Calculated properties

## AlCl₂* + CuI* -> AlCl₂I* + Cu* on Al/Cu-terminated θ CuAl₂ (101)
harmonic transition-state theory on RPBE//rev-vdW-DF2 results
remark: the saddle is only one stage's, and another may be higher; DFT didn't follow the whole path
log10 of the forward rate constant in s⁻¹ at 200 °C, per site at unit coverages: 9.8
log10 of the forward rate constant in s⁻¹ at 300 °C, per site at unit coverages: 10.1
log10 of the forward rate constant in s⁻¹ at 400 °C, per site at unit coverages: 10.3
log10 of the reverse reaction rate per site in s⁻¹ at unit coverages and 300 °C: 10.7

## elementary step IrCl(CO)₃* → Ir(CO)₃* + Cl* on IrAl(110) (Al/Ir termination, H precoverage 7.8 nm⁻²), periodic surface cell of 1.02 square nanometres
harmonic transition-state theory on RPBE//rev-vdW-DF2 results
remark: a bond is so stretched that an adsorbate may be little more than its pieces; an adsorbed state may be short-lived; may be too fast, as any rise to the separated fragments isn't counted
200 °C forward rate constant, log10(k/s⁻¹): 10.9
300 °C forward rate constant, log10(k/s⁻¹): 11.2
400 °C forward rate constant, log10(k/s⁻¹): 11.5

## decomposition of surface-bound SiH₃CH₃ to surface-bound SiH₂CH₃ and H on Si-terminated MnP-type RhSi(011) (b < a < c) bearing a Rh precoverage of 20.2 per nm², periodic surface cell of 1.58 square nanometres
harmonic transition-state theory on rev-vdW-DF2 results
remark: this method missed its lab check on clean surfaces' barriers; it may split as it lands; the saddle has no imaginary mode on a rigid slab; the saddle is mainly another motion than the bond's breaking; further bonds break past the saddle
200 °C forward rate constant, log10(k/s⁻¹): 12.5
300 °C forward rate constant, log10(k/s⁻¹): 12.5
400 °C forward rate constant, log10(k/s⁻¹): 12.5

## the reaction Rh(cyclo[CCH2CH2CHCHCH2CH2CH])(Cp)* → Rh(Cp)* + cyclo[CCH2CH2CHCHCH2CH2CH]* on Rh(100)
harmonic transition-state theory on r2SCAN+rVV10//rev-vdW-DF2 results
remark: the same calculation in rev-vdW-DF2 missed its lab check on barriers; an adsorbate's ring lies on the surface, and has nearly left its metal; the barrier may be too low, as DFT didn't follow the whole path; the barrier may be far too high, as the path may not begin at the reactant's lowest pose
200 °C forward rate constant, log10(k/s⁻¹): 3.8
300 °C forward rate constant, log10(k/s⁻¹): 5.5
400 °C forward rate constant, log10(k/s⁻¹): 6.7

## the reaction Mo(NH2)Br4* + H* → Mo(NH2)Br3* + HBr* on Mo/N-terminated β-Mo2N(001)
harmonic transition-state theory on r2SCAN+rVV10//rev-vdW-DF2 results
remark: the same calculation in rev-vdW-DF2 missed its lab check on barriers; may include the slab's own magnetism; the path's real top is probably higher; only an estimate, as no saddle converged
log10 of the forward rate constant in s⁻¹ at 200 °C, per site at unit coverages: -14.1
log10 of the forward rate constant in s⁻¹ at 300 °C, per site at unit coverages: -9.1
log10 of the forward rate constant in s⁻¹ at 400 °C, per site at unit coverages: -5.7
log10 of the reverse reaction rate per site in s⁻¹ at unit coverages and 300 °C: 1.9

## reaction Ir(hfac)(CO)2* + O* → Ir(CF3C(O)CC(CF3)O)(CO)2* + OH* on Ir(111) precovered with 5.0 O per nm², 1.61 nm² cell, hfac: hexafluoroacetylacetonate
harmonic transition-state theory on r2SCAN+rVV10//rev-vdW-DF2 results
remark: the same calculation in rev-vdW-DF2 missed its lab check on clean surfaces' barriers; may be too fast, as any rise to the separated fragments isn't counted
log10 of the forward rate constant in s⁻¹ at 200 °C, per site at unit coverages: -5.4
log10 of the forward rate constant in s⁻¹ at 300 °C, per site at unit coverages: -2.3
log10 of the forward rate constant in s⁻¹ at 400 °C, per site at unit coverages: -0.1

## reaction MoF₂* + H* → MoF* + HF* on the Mo(321) surface
harmonic transition-state theory on optB88-vdW//rev-vdW-DF2 results
remark: the same calculation in rev-vdW-DF2 missed its lab check on barriers
log10 of the forward rate constant in s⁻¹ at 200 °C, per site at unit coverages: -7.2
log10 of the forward rate constant in s⁻¹ at 300 °C, per site at unit coverages: -3.5
log10 of the forward rate constant in s⁻¹ at 400 °C, per site at unit coverages: -0.9
log10 of the reverse reaction rate per site in s⁻¹ at unit coverages and 300 °C: 9.1

## *CH₃C(CH)OH → *CH₃C(CH)O + *H on the Co/Si-terminated CoSi₂(110) facet
harmonic transition-state theory on RPBE//rev-vdW-DF2 results
200 °C forward rate constant, log10(k/s⁻¹): 10.2
300 °C forward rate constant, log10(k/s⁻¹): 10.7
400 °C forward rate constant, log10(k/s⁻¹): 11.1
log10 of the reverse reaction rate per site in s⁻¹ at unit coverages and 300 °C: 6.8

## decomposition of Si₂Cl₆* to SiCl₂SiCl₃* + Cl* over silicon-terminated Mo₃Si(110) with preadsorbed iodine (5.2 atoms/nm²), periodic surface cell of 1.35 square nanometres
harmonic transition-state theory on r2SCAN+rVV10//rev-vdW-DF2 results
remark: the same calculation in rev-vdW-DF2 missed its lab check on clean surfaces' barriers; a lower path may have been missed; only an estimate, as no saddle converged; may be too fast, as any rise to the separated fragments isn't counted
200 °C forward rate constant, log10(k/s⁻¹): -0.6
300 °C forward rate constant, log10(k/s⁻¹): 1.6
400 °C forward rate constant, log10(k/s⁻¹): 3.1
log10 of the unblocked reaction probability per gas-surface encounter at 300 °C (no blocking by the layer): -9.9

## the reaction SiH2I2* → SiHI2* + H* on Si-terminated tetragonal WSi2(112) precovered with 6.4 Br per nm², 1.24 nm² cell
harmonic transition-state theory on RPBE//rev-vdW-DF2 results
remark: the surface itself rearranges; the layer has a lower arrangement that the search missed; the layer rearranges into a higher form than its reference, and a lower one may exist; the reactant is unbound in this method, so this means little
200 °C forward rate constant, log10(k/s⁻¹): -16.7
300 °C forward rate constant, log10(k/s⁻¹): -11.6
400 °C forward rate constant, log10(k/s⁻¹): -8.0

## the reaction BH3* → BH2* + H* on Ru(0001) precovered with 6.9 Cl per nm², 1.02 nm² cell
harmonic transition-state theory on RPBE//rev-vdW-DF2 results
remark: the saddle has no imaginary mode on a rigid slab; the saddle is mainly another motion than the bond's breaking
200 °C forward rate constant, log10(k/s⁻¹): 11.6
300 °C forward rate constant, log10(k/s⁻¹): 11.9
400 °C forward rate constant, log10(k/s⁻¹): 12.0
log10 of the reverse reaction rate per site in s⁻¹ at unit coverages and 300 °C: 9.3

## the reaction Mo(PF3)2* → Mo(PF3)* + PF3* on Mo/Si-terminated tetragonal MoSi2(110)
harmonic transition-state theory on rev-vdW-DF2 results
remark: this method missed its lab check on barriers; a ligand is bound by another atom than usual; no saddle was found on the path
200 °C forward rate constant, log10(k/s⁻¹): 11.9
300 °C forward rate constant, log10(k/s⁻¹): 12.2
400 °C forward rate constant, log10(k/s⁻¹): 12.4
log10 of the reverse reaction rate per site in s⁻¹ at unit coverages and 300 °C: 9.5

## *Pt(CH₂CCH₂) → *Pt + *CH₂CCH₂ on Pt(111)
harmonic transition-state theory on RPBE//rev-vdW-DF2 results
remark: the saddle has no imaginary mode on a rigid slab
200 °C forward rate constant, log10(k/s⁻¹): 4.4
300 °C forward rate constant, log10(k/s⁻¹): 5.9
400 °C forward rate constant, log10(k/s⁻¹): 6.9
log10 of the reverse reaction rate per site in s⁻¹ at unit coverages and 300 °C: 9.2

## reaction NH* → H* + N* on Al/Ni-terminated NiAl(110) precovered with 7.5 Al(CH3) per nm², periodic surface cell of 0.94 square nanometres
harmonic transition-state theory on rev-vdW-DF2 results
remark: this method missed its lab check on clean surfaces' barriers; an adsorbed state may be short-lived; the barrier may be too high, as the path starts above the reactants' lowest state; the surface itself rearranges; the layer rearranges into a higher form than its reference, and a lower one may exist
200 °C forward rate constant, log10(k/s⁻¹): -14.6
300 °C forward rate constant, log10(k/s⁻¹): -9.7
400 °C forward rate constant, log10(k/s⁻¹): -6.2

## reaction Hf(CH3)2(Cp)* → Hf(CH3)2* + (Cp)* on Hf/N-terminated HfN(100)
harmonic transition-state theory on r2SCAN+rVV10//rev-vdW-DF2 results
remark: the same calculation in rev-vdW-DF2 missed its lab check on barriers; a much lower path may exist; no saddle, and the path may rise further
200 °C forward rate constant, log10(k/s⁻¹): -8.2
300 °C forward rate constant, log10(k/s⁻¹): -4.4
400 °C forward rate constant, log10(k/s⁻¹): -1.7
log10 of the reverse reaction rate per site in s⁻¹ at unit coverages and 300 °C: -1.6

## surface step H₂* + I* → HI* + H* on Si-terminated HfSi(210) (axes b < c < a)
harmonic transition-state theory on r2SCAN+rVV10//rev-vdW-DF2 results
remark: the same calculation in rev-vdW-DF2 missed its lab check on barriers
log10 of the forward rate constant in s⁻¹ at 200 °C, per site at unit coverages: -2.9
log10 of the forward rate constant in s⁻¹ at 300 °C, per site at unit coverages: -0.3
log10 of the forward rate constant in s⁻¹ at 400 °C, per site at unit coverages: 1.5
log10 of the reverse reaction rate per site in s⁻¹ at unit coverages and 300 °C: 10.7

## I abstraction from ZrI₄* by adsorbed Al(CH₃CH(CH₂)CH₃)2, giving Al(CH₃CH(CH₂)CH₃)2I* and ZrI₃*, on D023-structured ZrAl₃(110) with Al termination
harmonic transition-state theory on rev-vdW-DF2 results
remark: this method missed its lab check on barriers; close to its periodic image, so may depend on the cell's size
log10 of the forward rate constant in s⁻¹ at 200 °C, per site at unit coverages: 6.5
log10 of the forward rate constant in s⁻¹ at 300 °C, per site at unit coverages: 7.6
log10 of the forward rate constant in s⁻¹ at 400 °C, per site at unit coverages: 8.3
log10 of the reverse reaction rate per site in s⁻¹ at unit coverages and 300 °C: 11.4

## the reaction Al(CH3)2Cl* → Al(CH3)Cl* + CH3* on Al/Sc-terminated Al3Sc(111) precovered with 10.3 Sc per nm², 1.16 nm² cell
harmonic transition-state theory on r2SCAN+rVV10//rev-vdW-DF2 results
remark: the same calculation in rev-vdW-DF2 missed its lab check on clean surfaces' barriers; the surface itself rearranges; may include the slab's own magnetism; the program warned about an electronic state; an adsorbed state may be short-lived; it may split as it lands; the barrier may be too high, as the path starts above the reactants' lowest state; may be too fast, as any rise to the separated fragments isn't counted
200 °C forward rate constant, log10(k/s⁻¹): 5.6
300 °C forward rate constant, log10(k/s⁻¹): 7.0
400 °C forward rate constant, log10(k/s⁻¹): 7.9

## elementary step SiH₂I₂* → SiH₂I* + I* on RuSi(110) (CsCl structure, Ru/Si termination) precovered with 14.4 Si nm⁻², periodic surface cell of 0.97 square nanometres
harmonic transition-state theory on optB88-vdW//rev-vdW-DF2 results
remark: the same calculation in rev-vdW-DF2 missed its lab check on clean surfaces' barriers
200 °C forward rate constant, log10(k/s⁻¹): 5.3
300 °C forward rate constant, log10(k/s⁻¹): 6.6
400 °C forward rate constant, log10(k/s⁻¹): 7.5
log10 of the reaction probability per incident gas molecule at 300 °C: -4.9

## elementary step CH₃CH₂CH₂* → CH₃CH₂CH* + H* on the Si-terminated ZrSi₂(021) surface, axes c < a < b
harmonic transition-state theory on RPBE//rev-vdW-DF2 results
200 °C forward rate constant, log10(k/s⁻¹): 2.3
300 °C forward rate constant, log10(k/s⁻¹): 4.2
400 °C forward rate constant, log10(k/s⁻¹): 5.5
log10 of the reverse reaction rate per site in s⁻¹ at unit coverages and 300 °C: 6.7

## the reaction Ni(CH2CHCH2)2* → Ni(CH2CHCH2)* + CH2CHCH2* on Al-terminated Ni2Al3(10-11)
harmonic transition-state theory on rev-vdW-DF2 results
remark: this method missed its lab check on barriers
200 °C forward rate constant, log10(k/s⁻¹): 10.1
300 °C forward rate constant, log10(k/s⁻¹): 10.5
400 °C forward rate constant, log10(k/s⁻¹): 10.8
log10 of the reverse reaction rate per site in s⁻¹ at unit coverages and 300 °C: 3.2
log10 of the reaction probability per incident gas molecule at 300 °C: 0.0

## reaction SiH3CH3* → CH3* + SiH3* on Si-terminated IrSi(011) (axes b < a < c) precovered with 5.1 F per nm², periodic surface cell of 1.57 square nanometres
harmonic transition-state theory on rev-vdW-DF2 results
remark: this method missed its lab check on clean surfaces' barriers; it may split as it lands; the barrier may be too high, as the path starts above the reactants' lowest state; the surface itself rearranges; the layer rearranges into a higher form than its reference, and a lower one may exist
200 °C forward rate constant, log10(k/s⁻¹): -19.5
300 °C forward rate constant, log10(k/s⁻¹): -13.9
400 °C forward rate constant, log10(k/s⁻¹): -10.0

## SiH₃CH₃* → CH₃* + SiH₃* on Si-terminated Mo₅Si₃(110)
harmonic transition-state theory on RPBE//rev-vdW-DF2 results
remark: it probably has a faster way to split
200 °C forward rate constant, log10(k/s⁻¹): -7.8
300 °C forward rate constant, log10(k/s⁻¹): -4.3
400 °C forward rate constant, log10(k/s⁻¹): -1.8
log10 of the reverse reaction rate per site in s⁻¹ at unit coverages and 300 °C: -4.4
log10 of the reaction probability per incident gas molecule at 300 °C: -16.8

## the reaction SiH4* → SiH3* + H* on Si-terminated TaSi2(10-12) precovered with 7.9 Br per nm², 1.53 nm² cell
harmonic transition-state theory on rev-vdW-DF2 results
remark: this method missed its lab check on clean surfaces' barriers; the surface itself rearranges; it may split as it lands; the layer has a lower arrangement that the search missed; the layer rearranges into a higher form than its reference, and a lower one may exist; may include a further rebuilding of the surface; getting through the layer probably has a higher barrier
200 °C forward rate constant, log10(k/s⁻¹): -1.8
300 °C forward rate constant, log10(k/s⁻¹): 0.2
400 °C forward rate constant, log10(k/s⁻¹): 1.6

## the reaction Co(CH2CHCH2)(CO)3* → Co(CO)3* + CH2CHCH2* on Co(0001)
harmonic transition-state theory on rev-vdW-DF2 results
remark: this method missed its lab check on barriers; a ligand is bound by another atom than usual; it probably has a faster way to split
200 °C forward rate constant, log10(k/s⁻¹): 10.9
300 °C forward rate constant, log10(k/s⁻¹): 11.4
400 °C forward rate constant, log10(k/s⁻¹): 11.7
log10 of the reverse reaction rate per site in s⁻¹ at unit coverages and 300 °C: 5.7

## decomposition of SiI₂N(C(CH₃)(NCH(CH₃)₂))(CH(CH₃)₂)* to iPr-amd* and SiI₂* on the Ni/Si termination of NiSi(010) (b < a < c axis convention), iPr-amd: N,N'-diisopropylacetamidinate
harmonic transition-state theory on rev-vdW-DF2 results
remark: this method missed its lab check on barriers
200 °C forward rate constant, log10(k/s⁻¹): 6.6
300 °C forward rate constant, log10(k/s⁻¹): 7.7
400 °C forward rate constant, log10(k/s⁻¹): 8.5
log10 of the reverse reaction rate per site in s⁻¹ at unit coverages and 300 °C: -3.7

## surface step RuCl₂(CO)₃* + H* → RuCl(CO)₃* + HCl* on the Al/Ru-terminated (110) face of RuAl
harmonic transition-state theory on optB88-vdW//rev-vdW-DF2 results
remark: the same calculation in rev-vdW-DF2 missed its lab check on barriers; the barrier may be too low, as DFT didn't follow the whole path; the saddle is mainly another motion than the bond's breaking
log10 of the forward rate constant in s⁻¹ at 200 °C, per site at unit coverages: -1.6
log10 of the forward rate constant in s⁻¹ at 300 °C, per site at unit coverages: 1.2
log10 of the forward rate constant in s⁻¹ at 400 °C, per site at unit coverages: 3.2
log10 of the reverse reaction rate per site in s⁻¹ at unit coverages and 300 °C: 9.0

## reaction Ti(CH3CH(CH2)O)* → Ti* + CH3CH(CH2)O* on Si/Ti-terminated C54-TiSi2(131) (axes a < b < c)
harmonic transition-state theory on RPBE//rev-vdW-DF2 results
200 °C forward rate constant, log10(k/s⁻¹): 1.5
300 °C forward rate constant, log10(k/s⁻¹): 3.3
400 °C forward rate constant, log10(k/s⁻¹): 4.6
log10 of the reverse reaction rate per site in s⁻¹ at unit coverages and 300 °C: 10.3

## reaction Co(iPr-amd)2* → Co(CH3CH(CH2)NC(CH3)NCH(CH3)CH3)(iPr-amd)* + H* on Co/Si-terminated CoSi(100) precovered with 0.6 iPr-amd per nm², 1.56 nm² cell, iPr-amd: N,N'-diisopropylacetamidinate
harmonic transition-state theory on r2SCAN+rVV10//rev-vdW-DF2 results
remark: the same calculation in rev-vdW-DF2 missed its lab check on clean surfaces' barriers; the energy of spin polarization is rev-vdW-DF2's; an adsorbed state may be short-lived; the barrier may be far too high, as the path may not begin at the reactant's lowest pose; the slab's lower magnetic state isn't used; may be too fast, as any rise to the separated fragments isn't counted; may be off by tenths of an eV, from the treatment of spin; may be bound too weakly, as this method favours another spin
200 °C forward rate constant, log10(k/s⁻¹): -1.2
300 °C forward rate constant, log10(k/s⁻¹): 1.1
400 °C forward rate constant, log10(k/s⁻¹): 2.6